Calculations on the P-4m2 phase of InAlP₂ with magnesium substituted for 6.25% of its indium atoms (6.8×10²⁰ dopants per cm³) (ordered alloy phase, periodic dopants in the neutral charge state, undoped r2SCAN lattice vectors, spin-orbit effects omitted) with r2SCAN (remark: not checked against measurements) yield a band velocity renormalization v/v_undoped at the Fermi surface (corrected for Brillouin-zone folding) of 0.95, a fraction of spectral weight remaining in the unfolded band at the Fermi surface (FS) of 96 %, a fraction of the band's weight on magnesium at the Fermi surface of 0.6 % and a host band weight on the substitution site before doping (at the Fermi surface) of 1.1 %.
Calculations on R3m γ-InSe with 6.25% P_Se (P concentration 1.1×10²¹ cm⁻³) (no SOC, bulk layered, periodic neutral dopants at the undoped r2SCAN+rVV10 lattice constants, 3m site beside 3 In, lower half of the layer in z) with TASK on r2SCAN+rVV10 geometries (remark: not checked against measurements; another form is close in energy, and other methods may prefer it; the mass is rough, as the band is strongly mixed) yield a band velocity renormalization v/v_undoped at the Fermi surface (corrected for Brillouin-zone folding) of 1.01.
With HSE06 on r2SCAN geometries, we obtain for manganese-doped R3m InGaZnO₄ with a dopant concentration of 1.4×10²¹ cm⁻³ (11.1% of the zinc sites) (ordered uncharged dopants in a crystal with separate gallium and zinc layers, r2SCAN-optimized lattice of the undoped material, spin-orbit effects ignored) (remark: not checked against measurements) a relative conduction band velocity at EF assuming one electron per dopant (doped over undoped, with the dopant-array band-folding correction) of 1, a spectral weight of the unfolded conduction band at the level corresponding to one electron per dopant of 99 %, a projection of the conduction band onto Mn atoms at the Fermi energy for one electron per dopant atom of 0.6 % and a pre-doping CB weight on the replaced atom at EF for 1 e⁻ per dopant of 0.9 %.
Calculations on rhombohedral (R3m) InGaZnO₄ in which 1.56% of the O is replaced by Se ([Se] = 7.7×10²⁰ cm⁻³) (Ga and Zn in separate layers, periodic neutral dopants, site beside 1 Ga and 3 Zn, undoped r2SCAN lattice, site symmetry 3m, no SOC) with r2SCAN (remark: not checked against measurements; another form is close in energy, and other methods may prefer it) yield a relative conduction band velocity at EF assuming one electron per dopant (doped over undoped, with the dopant-array band-folding correction) of 1.02, a spectral weight of the unfolded conduction band at the level corresponding to one electron per dopant of 97 %, a projection of the conduction band onto Se atoms at the Fermi energy for one electron per dopant atom of 1.3 % and a pre-doping CB weight on the replaced atom at EF for 1 e⁻ per dopant of 0.7 %.
With LAK on r2SCAN geometries, we obtain for BAs (F-43m) with Ge on 3.12% of the As sites (1.1×10²¹ cm⁻³) (periodic array of neutral dopants, at the undoped r2SCAN lattice, no spin-orbit coupling) (remark: not checked against measurements) a band velocity renormalization v/v_undoped at the Fermi surface (corrected for Brillouin-zone folding) of 0.98, a fraction of spectral weight remaining in the unfolded band at the Fermi surface (FS) of 93 %, a fraction of the band's weight on germanium at the Fermi surface of 5.3 % and a host band weight on the substitution site before doping (at the Fermi surface) of 1.7 %.
With TASK on r2SCAN geometries, we obtain for Zn-site-doped ZnTe (F-43m) with 5.6×10²⁰ Al atoms per cm³ (3.12% of that sublattice) (periodic impurity array (q = 0), undoped r2SCAN+rVV10 latt. params., w/o SOC) (remark: not checked against measurements) a band velocity renormalization v/v_undoped at the Fermi surface (corrected for Brillouin-zone folding) of 0.99, a fraction of spectral weight remaining in the unfolded band at the Fermi surface (FS) of 96 %, a fraction of the band's weight on aluminum at the Fermi surface of 5.3 % and a host band weight on the substitution site before doping (at the Fermi surface) of 1.7 %.
Calculations on hafnium-doped cubic SrTiO₃ (space group Pm-3m), 6.25% Ti-site substitution, 1.0×10²¹ cm⁻³ (neutral dopants in a periodic supercell, undoped r2SCAN lattice parameters, without SOC) with r2SCAN (remark: not checked against measurements; forms that distort the whole host were lower) yield a relative conduction band velocity at EF assuming one electron per dopant (doped over undoped, with the dopant-array band-folding correction) of 1, a spectral weight of the unfolded conduction band at the level corresponding to one electron per dopant of 80 %, a projection of the conduction band onto Hf atoms at the Fermi energy for one electron per dopant atom of 1.2 % and a pre-doping CB weight on the replaced atom at EF for 1 e⁻ per dopant of 6.1 %.
With HSE06 on r2SCAN geometries, we obtain for C-doped InN (P63mc, 6.25% of In sites substituted, 2.0×10²¹ cm⁻³) (periodic array of neutral dopants, undoped r2SCAN lattice, site symmetry m, no SOC) (remark: not checked against measurements; the host is distorted throughout the cell; its carriers are neither clearly free nor bound) a relative conduction band velocity at EF assuming one electron per dopant (doped over undoped, with the dopant-array band-folding correction) of 0.88, a spectral weight of the unfolded conduction band at the level corresponding to one electron per dopant of 59 %, a projection of the conduction band onto C atoms at the Fermi energy for one electron per dopant atom of 4.5 % and a pre-doping CB weight on the replaced atom at EF for 1 e⁻ per dopant of 2.5 %.
Calculations on Te-site-doped CdTe (F-43m) with 9.0×10²⁰ P atoms per cm³ (6.25% of that sublattice) (periodic impurity array (q = 0), undoped r2SCAN+rVV10 latt. params., w/o SOC) with LAK on r2SCAN geometries (remark: not checked against measurements) yield a band velocity renormalization v/v_undoped at the Fermi surface (corrected for Brillouin-zone folding) of 0.98, a fraction of spectral weight remaining in the unfolded band at the Fermi surface (FS) of 90 %, a fraction of the band's weight on phosphorus at the Fermi surface of 8.5 % and a host band weight on the substitution site before doping (at the Fermi surface) of 5.2 %.
Calculations on 4H-SiC (P63mc) with Se on 1.56% of the Si sites (7.6×10²⁰ cm⁻³) (periodic array of neutral dopants, site beside 4 C (quasi-cubic), at the undoped r2SCAN lattice, site symmetry 3m, no spin-orbit coupling) with r2SCAN (remark: not checked against measurements; another form is close in energy, and other methods may prefer it) yield a relative conduction band velocity at EF assuming one electron per dopant (doped over undoped, with the dopant-array band-folding correction) of 0.83, a spectral weight of the unfolded conduction band at the level corresponding to one electron per dopant of 79 %, a projection of the conduction band onto Se atoms at the Fermi energy for one electron per dopant atom of 14 % and a pre-doping CB weight on the replaced atom at EF for 1 e⁻ per dopant of 0.9 %.
With LAK on r2SCAN geometries, we obtain for Al-site-doped AlP (F-43m) with 3.8×10²⁰ C atoms per cm³ (1.56% of that sublattice) (neutral dopants in a periodic supercell, undoped r2SCAN lattice parameters, without SOC) (remark: not checked against measurements) a relative conduction band velocity at EF assuming one electron per dopant (doped over undoped, with the dopant-array band-folding correction) of 0.88, a spectral weight of the unfolded conduction band at the level corresponding to one electron per dopant of 80 %, a projection of the conduction band onto C atoms at the Fermi energy for one electron per dopant atom of 5.8 % and a pre-doping CB weight on the replaced atom at EF for 1 e⁻ per dopant of 0.8 %.
With r2SCAN, we obtain for arsenic-doped R3m InGaZnO₄ with a dopant concentration of 1.4×10²¹ cm⁻³ (11.1% of the indium sites) (Ga and Zn ordered into separate layers, periodic C1h impurity centers in the neutral charge state, lattice vectors from r2SCAN before doping, SOC off) (remark: not checked against measurements; another form is close in energy, and other methods may prefer it) a relative conduction band velocity at EF assuming one electron per dopant (doped over undoped, with the dopant-array band-folding correction) of 0.93, a spectral weight of the unfolded conduction band at the level corresponding to one electron per dopant of 87 %, a projection of the conduction band onto As atoms at the Fermi energy for one electron per dopant atom of 2.0 % and a pre-doping CB weight on the replaced atom at EF for 1 e⁻ per dopant of 3.0 %.
Calculations on the P-4m2 phase of GaAlAs₂ with silicon substituted for 3.12% of its aluminum atoms (3.4×10²⁰ dopants per cm³) (ordered alloy phase, periodic dopants in the neutral charge state, undoped r2SCAN lattice vectors, spin-orbit effects omitted) with LAK on r2SCAN geometries (remark: not checked against measurements) yield a band velocity renormalization v/v_undoped at the Fermi surface (corrected for Brillouin-zone folding) of 1, a fraction of spectral weight remaining in the unfolded band at the Fermi surface (FS) of 92 %, a fraction of the band's weight on silicon at the Fermi surface of 2.8 % and a host band weight on the substitution site before doping (at the Fermi surface) of 0.4 %.
With HSE06 on r2SCAN geometries, we obtain for BP (F-43m) with S on 6.25% of the P sites (2.7×10²¹ cm⁻³) (periodic array of neutral dopants, at the undoped r2SCAN lattice, no spin-orbit coupling) (remark: not checked against measurements) a band velocity renormalization v/v_undoped at the Fermi surface (corrected for Brillouin-zone folding) of 0.99, a fraction of spectral weight remaining in the unfolded band at the Fermi surface (FS) of 92 %, a fraction of the band's weight on sulfur at the Fermi surface of 7.0 % and a host band weight on the substitution site before doping (at the Fermi surface) of 3.9 %.
With HSE06 on r2SCAN geometries, we obtain for Te-site-doped ZnTe (F-43m) with 5.6×10²⁰ I atoms per cm³ (3.12% of that sublattice) (periodic impurity array (q = 0), undoped r2SCAN+rVV10 latt. params., w/o SOC) (remark: not checked against measurements) a band velocity renormalization v/v_undoped at the Fermi surface (corrected for Brillouin-zone folding) of 0.97, a fraction of spectral weight remaining in the unfolded band at the Fermi surface (FS) of 96 %, a fraction of the band's weight on iodine at the Fermi surface of 3.0 % and a host band weight on the substitution site before doping (at the Fermi surface) of 1.4 %.
With r2SCAN, we obtain for Ge-doped InN (P63mc, 6.25% of In sites substituted, 2.0×10²¹ cm⁻³) (neutral dopants in a periodic supercell, undoped r2SCAN lattice parameters, without SOC) (remark: not checked against measurements) a band velocity renormalization v/v_undoped at the Fermi surface (corrected for Brillouin-zone folding) of 0.99, a fraction of spectral weight remaining in the unfolded band at the Fermi surface (FS) of 91 %, a fraction of the band's weight on germanium at the Fermi surface of 3.6 % and a host band weight on the substitution site before doping (at the Fermi surface) of 2.5 %.
With r2SCAN, we obtain for Br-substituted In₂O₃ (Ia-3, 4.17% of the O sublattice, dopant concentration 1.9×10²¹ cm⁻³) (neutral dopants in a periodic supercell, undoped r2SCAN lattice parameters, without SOC) (remark: not checked against measurements) a band velocity renormalization v/v_undoped at the Fermi surface (corrected for Brillouin-zone folding) of 0.99, a fraction of spectral weight remaining in the unfolded band at the Fermi surface (FS) of 93 %, a fraction of the band's weight on bromine at the Fermi surface of 2.1 % and a host band weight on the substitution site before doping (at the Fermi surface) of 1.9 %.
With r2SCAN, we obtain for InAlP2 (P-4m2) with Cd on 3.12% of the Al sites (3.4×10²⁰ cm⁻³) (ordered alloy, periodic array of neutral dopants, at the undoped r2SCAN lattice, no spin-orbit coupling) (remark: not checked against measurements) a band velocity renormalization v/v_undoped at the Fermi surface (corrected for Brillouin-zone folding) of 0.95, a fraction of spectral weight remaining in the unfolded band at the Fermi surface (FS) of 75 %, a fraction of the band's weight on cadmium at the Fermi surface of 3.2 % and a host band weight on the substitution site before doping (at the Fermi surface) of 0.2 %.
With LAK on r2SCAN geometries, we obtain for Bi-doped GaN (P63mc, 6.25% of N sites substituted, 2.7×10²¹ cm⁻³) (neutral dopants in a periodic supercell, undoped r2SCAN lattice parameters, without SOC) (remark: not checked against measurements; the doped cell is a semimetal) a relative conduction band velocity at EF assuming one electron per dopant (doped over undoped, with the dopant-array band-folding correction) of 0.94, a spectral weight of the unfolded conduction band at the level corresponding to one electron per dopant of 53 %, a projection of the conduction band onto Bi atoms at the Fermi energy for one electron per dopant atom of 0.5 % and a pre-doping CB weight on the replaced atom at EF for 1 e⁻ per dopant of 4.0 %.
With HSE06 on r2SCAN geometries, we obtain for As-site-doped AlAs (F-43m) with 6.8×10²⁰ Te atoms per cm³ (3.12% of that sublattice) (neutral dopants in a periodic supercell, undoped r2SCAN lattice parameters, without SOC) (remark: not checked against measurements) a band velocity renormalization v/v_undoped at the Fermi surface (corrected for Brillouin-zone folding) of 1.02, a fraction of spectral weight remaining in the unfolded band at the Fermi surface (FS) of 93 %, a fraction of the band's weight on tellurium at the Fermi surface of 3.3 % and a host band weight on the substitution site before doping (at the Fermi surface) of 1.3 %.
With HSE06 on r2SCAN geometries, we obtain for Mg-substituted AlSb (F-43m, Al-site dopant fraction 6.25%, dopant concentration 1.1×10²¹ cm⁻³) (periodic impurity array (q = 0), undoped r2SCAN+rVV10 latt. params., w/o SOC) (remark: not checked against measurements) a band velocity renormalization v/v_undoped at the Fermi surface (corrected for Brillouin-zone folding) of 0.96, a fraction of spectral weight remaining in the unfolded band at the Fermi surface (FS) of 84 %, a fraction of the band's weight on magnesium at the Fermi surface of 1.0 % and a host band weight on the substitution site before doping (at the Fermi surface) of 0.9 %.
Calculations on BP (F-43m) with Si on 6.25% of the B sites (2.7×10²¹ cm⁻³) (periodic array of neutral dopants, at the undoped r2SCAN lattice, no spin-orbit coupling) with r2SCAN (remark: not checked against measurements) yield a band velocity renormalization v/v_undoped at the Fermi surface (corrected for Brillouin-zone folding) of 0.99, a fraction of spectral weight remaining in the unfolded band at the Fermi surface (FS) of 97 %, a fraction of the band's weight on silicon at the Fermi surface of 5.6 % and a host band weight on the substitution site before doping (at the Fermi surface) of 2.4 %.
With r2SCAN, we obtain for heavily doped Si (Fd-3m) with Mn substituting for 1.56% of the host atoms (7.7×10²⁰ cm⁻³) (neutral impurities periodically arranged on sites of -43m symmetry, undoped crystal's r2SCAN cell dimensions, no spin-orbit interaction) (remark: not checked against measurements) a relative conduction band velocity at EF assuming one electron per dopant (doped over undoped, with the dopant-array band-folding correction) of 0.94, a spectral weight of the unfolded conduction band at the level corresponding to one electron per dopant of 85 %, a projection of the conduction band onto Mn atoms at the Fermi energy for one electron per dopant atom of 12 % and a pre-doping CB weight on the replaced atom at EF for 1 e⁻ per dopant of 1.6 %.
Calculations on 1.4×10²¹ cm⁻³ Zn-doped InAlP₂ (P-4m2 host, In-site dopant fraction 12.5%) (ordered alloy phase, periodic dopants in the neutral charge state, undoped r2SCAN lattice vectors, spin-orbit effects omitted) with TASK on r2SCAN geometries (remark: not checked against measurements) yield a band velocity renormalization v/v_undoped at the Fermi surface (corrected for Brillouin-zone folding) of 0.99, a fraction of spectral weight remaining in the unfolded band at the Fermi surface (FS) of 88 %, a fraction of the band's weight on zinc at the Fermi surface of 5.4 % and a host band weight on the substitution site before doping (at the Fermi surface) of 2.1 %.
Calculations on SiGe (F-43m) with Be on 3.12% of the Si sites (7.3×10²⁰ cm⁻³) (ordered alloy, periodic array of neutral dopants, at the undoped r2SCAN lattice, no spin-orbit coupling) with r2SCAN (remark: not checked against measurements) yield a band velocity renormalization v/v_undoped at the Fermi surface (corrected for Brillouin-zone folding) of 0.99, a fraction of spectral weight remaining in the unfolded band at the Fermi surface (FS) of 83 %, a fraction of the band's weight on beryllium at the Fermi surface of 4.4 % and a host band weight on the substitution site before doping (at the Fermi surface) of 1.3 %.
With TASK on r2SCAN geometries, we obtain for InAlP2 (P-4m2) with Zn on 6.25% of the In sites (6.8×10²⁰ cm⁻³) (ordered alloy, periodic array of neutral dopants, at the undoped r2SCAN lattice, no spin-orbit coupling) (remark: not checked against measurements) a band velocity renormalization v/v_undoped at the Fermi surface (corrected for Brillouin-zone folding) of 0.98, a fraction of spectral weight remaining in the unfolded band at the Fermi surface (FS) of 95 %, a fraction of the band's weight on zinc at the Fermi surface of 3.0 % and a host band weight on the substitution site before doping (at the Fermi surface) of 1.0 %.
Calculations on InGaZnO4 (R3m) with W on 6.25% of the Ga sites (7.7×10²⁰ cm⁻³) (crystal with Ga and Zn in separate layers, periodic array of neutral dopants, at the undoped r2SCAN lattice, site symmetry 3m, no spin-orbit coupling) with LAK on r2SCAN geometries (remark: not checked against measurements; another form is close in energy, and other methods may prefer it) yield a band velocity renormalization v/v_undoped at the Fermi surface (corrected for Brillouin-zone folding) of 0.98, a fraction of spectral weight remaining in the unfolded band at the Fermi surface (FS) of 98 %, a fraction of the band's weight on tungsten at the Fermi surface of 0.9 % and a host band weight on the substitution site before doping (at the Fermi surface) of 1.0 %.
With r2SCAN, we obtain for BAs (F-43m) with Te on 3.12% of the As sites (1.1×10²¹ cm⁻³) (periodic array of neutral dopants, at the undoped r2SCAN lattice, no spin-orbit coupling) (remark: not checked against measurements) a band velocity renormalization v/v_undoped at the Fermi surface (corrected for Brillouin-zone folding) of 0.99, a fraction of spectral weight remaining in the unfolded band at the Fermi surface (FS) of 96 %, a fraction of the band's weight on tellurium at the Fermi surface of 7.2 % and a host band weight on the substitution site before doping (at the Fermi surface) of 1.7 %.
Calculations on S-substituted BAs (F-43m, As-site dopant fraction 3.12%, dopant concentration 1.1×10²¹ cm⁻³) (neutral dopants in a periodic supercell, undoped r2SCAN lattice parameters, without SOC) with r2SCAN (remark: not checked against measurements) yield a band velocity renormalization v/v_undoped at the Fermi surface (corrected for Brillouin-zone folding) of 0.94, a fraction of spectral weight remaining in the unfolded band at the Fermi surface (FS) of 85 %, a fraction of the band's weight on sulfur at the Fermi surface of 7.7 % and a host band weight on the substitution site before doping (at the Fermi surface) of 1.7 %.
Calculations on MgZnO2 (Pmc21) with Nb on 6.25% of the Zn sites (1.3×10²¹ cm⁻³) (ordered alloy, periodic array of neutral dopants, at the undoped r2SCAN lattice, no spin-orbit coupling) with LAK on r2SCAN geometries (remark: not checked against measurements) yield a band velocity renormalization v/v_undoped at the Fermi surface (corrected for Brillouin-zone folding) of 0.97, a fraction of spectral weight remaining in the unfolded band at the Fermi surface (FS) of 94 %, a fraction of the band's weight on niobium at the Fermi surface of 3.0 % and a host band weight on the substitution site before doping (at the Fermi surface) of 2.0 %.
With r2SCAN, we obtain for As-site-doped AlAs (F-43m) with 3.4×10²⁰ Ge atoms per cm³ (1.56% of that sublattice) (neutral dopants in a periodic supercell, undoped r2SCAN lattice parameters, without SOC) (remark: not checked against measurements; its carriers are neither clearly free nor bound) a v/v0 of the valence band, unfolded, at the energy one hole per dopant would reach of 0.82, a retained unfolding weight (valence band, at the level for 1 hole per dopant) of 58 %, an atom-projected Ge fraction of the valence band at EF for a hole density equal to the dopant density of 16 % and a pristine-crystal projected weight of the VB on the substituted atom at the level one hole per dopant would reach of 1.3 %.